First-principles data

The W impurity on the (111) surface of Cu (No. 225) (unreconstructed, with the B step (close-packed, with a triangular microfacet), on the vicinal (332) surface with terraces 11.7 Å wide, one W per 7.6 Å of step, with W in place of a top-layer Cu atom at the step's foot) was studied in PBEsol, where its vertical distance above the unrelaxed step edge equals -2.02 angstrom, its Δx from the unrelaxed step edge (+x towards the lower terrace) equals 0.79 angstrom and its d_min(W-Cu) equals 2.51 angstrom.